Formula & Symmetry & Case & Method & Result \\
\hline
Y$_3$NiAl$_3$Sn$_2$ & P-62m & - & r2SCAN & states at the Fermi level per eV per atom of its element (Y 4d) 0.68; states at the Fermi level per eV per atom of its element (Ni 3d) 0.92; states at the Fermi level per eV per atom of its element (Al 3p) 0.27; states at the Fermi level per eV per atom of its element (Sn 5s) 0.032; states at the Fermi level per eV per atom of its element (Sn 5p) 0.26 \\
Ag$_2$Ni(BO$_3$)$_2$ & C2/m & - & r2SCAN+U shifted to the HSE06 gap & calculated onset above band gap 0.34 eV; onset of direct absorption at 10 per μm 1.69 eV; efficiency of an ideal solar cell 0.5 μm thick by direct absorption 23.3 % \\
BaCu$_2$(PO$_4$)$_2$ & P-1 & - & HSE06 & calculated band gap 3.97 eV \\
RbLiZnBr$_4$ & P2$_1$/m & - & HSE06 & calculated least direct gap 4.75 eV; calculated band gap with spin-orbit coupling 4.70 eV \\
WMo$_3$ & Fm-3m & - & r2SCAN & shear modulus 137 GPa; Young's modulus 354 GPa; Poisson ratio 0.29; density 12.5 g/cm³; hydrostatic bulk modulus 285 GPa; universal anisotropy index 0.19 \\
Sr$_2$Ag$_3$AlGe$_4$ & P-4m2 & - & r2SCAN & nearest neighbours (Ag–Ge) 2.59 Å; nearest neighbours (Al–Ge) 2.66 Å; nearest neighbours (Sr–Ag) 3.30 Å \\
TiMo$_3$ & Immm & - & r2SCAN & unscreened plasma energy of free electrons 6.17 eV; least unscreened plasma energy over polarisations 5.46 eV; lowest plasmon 11.15 eV; plasmonic quality −ε1/ε2 at 633 nm 0.11; sunlight absorbed by an opaque piece 33 %; daylight through a 10 nm film 14 % \\
Nb3Ni2Si & Fd-3m & - & r2SCAN & electrons per atom (filled shells, Nb 4d) 4.3; band centre from the Fermi level (filled shells, Nb 4d) -2.27 eV; electrons per atom (filled shells, Ni 3d) 8.8; band centre from the Fermi level (filled shells, Ni 3d) -2.55 eV; electrons per atom (filled shells, Si 3p) 3.1; band centre from the Fermi level (filled shells, Si 3p) -4.29 eV \\
RuSn$_6$Bi$_2$ & P-62m & Mössbauer hyperfine parameters of 119Sn & r2SCAN+rVV10 & mean isomer shift against CaSnO3 or SnO2 2.57 mm/s \\
Ba$_2$TeCl$_2$ & P-3m1 & - & r2SCAN+rVV10 & field gradient Vzz (Ba) 0.91 ×10²¹ V/m²; field gradient's asymmetry (Ba) 0.00; quadrupole coupling size (Ba) 5.19 MHz; highest NQR line (Ba) 2.60 MHz; field gradient Vzz (Te) -0.93 ×10²¹ V/m²; field gradient's asymmetry (Te) 0.00 \\
Tm$_4$(Te$_4$O$_{10}$)(SO$_4$)$_4$ & P-1 & - & r2SCAN & hole mass (normal to the ab plane) 4.5 m_e; hole mass (at 6° from a) 7.2 m_e; hole mass (at 6° from the normal to the ac plane) 16 m_e \\
RbTlCo$_2$Br$_8$ & P-1 & - & r2SCAN+U+rVV10 & electrons per atom (filled shells, Rb 4p) 6.0; band centre from the valence band top (filled shells, Rb 4p) -9.59 eV; electrons per atom (filled shells, Tl 6s) 1.9; band centre from the valence band top (filled shells, Tl 6s) -3.29 eV; electrons per atom (filled shells, Tl 6p) 0.8; electrons per atom (filled shells, Co 3d) 7.1 \\
Sr$_3$Zn$_2$Bi$_4$ & C2/m & - & r2SCAN+rVV10 & field gradient Vzz (Zn) 1.16 ×10²¹ V/m²; field gradient's asymmetry (Zn) 0.33; quadrupole coupling size (Zn) 3.43 MHz; highest NQR line (Zn) 1.01 MHz \\
Sr$_2$FeNbO$_6$ & Fm-3m & - & r2SCAN+U & net magnetic moment 0.00 μB/atom \\
Bi$_6$SbO$_{12}$ & R-3 & - & r2SCAN & reflectance (450 nm) 19 %; reflectance (550 nm) 17 %; reflectance (633 nm) 15 %; reflectance (650 nm) 15 % \\
ScZrCoSi$_2$ & C2/m & - & r2SCAN & calculated band gap 0.00 eV \\
BaLa$_2$ScO$_5$ & Immm & - & r2SCAN & shear modulus 59.3 GPa; Young's modulus 153 GPa; Poisson ratio 0.29; density 6.16 g/cm³; hydrostatic bulk modulus 120 GPa; universal anisotropy index 0.29 \\
BaScPt & P4/nmm & - & r2SCAN+rVV10 & electrons per atom (filled shells, Ba 5p) 6.0; band centre from the Fermi level (filled shells, Ba 5p) -14.38 eV; electrons per atom (filled shells, Sc 3d) 1.8; band centre from the Fermi level (filled shells, Sc 3d) -2.61 eV; electrons per atom (filled shells, Pt 5d) 9.1; band centre from the Fermi level (filled shells, Pt 5d) -3.79 eV \\
BaGeTeO$_6$ & P312 & - & r2SCAN & hole mass (in the ab plane) 4.3 m_e; hole mass (along c) 4.4 m_e \\
Sr$_3$CaZn$_2$ & P4/mmm & - & r2SCAN & volume 35.6 Å³/atom \\
Sr$_2$Cu$_2$TeO$_6$Br$_2$ & P2$_1$/c & - & r2SCAN & net magnetic moment 0.00 μB/atom \\
ZnMn$_2$GeO$_6$ & R3 & - & r2SCAN+U & mean Bader basin volume (Zn) 9.3 Å³; mean Bader basin volume (Mn) 8.1 Å³; mean Bader basin volume (Ge) 6.2 Å³; mean Bader basin volume (O) 11.6 Å³ \\
La$_2$PdRhO$_6$ & C2/m & - & r2SCAN shifted to the HSE06 gap & refractive index at long wavelengths 2.73; electronic permittivity 7.43; refractive index at 589 nm 3.30; birefringence at long wavelengths 0.373; birefringence at 589 nm 1.117; onset of direct absorption at 1 per μm 1.81 eV \\
Cs2PtHgH6 & P-3m1 & - & r2SCAN & nearest neighbours (Pt–H) 1.64 Å; nearest neighbours (Cs–H) 3.09 Å; nearest neighbours (Hg–H) 3.37 Å \\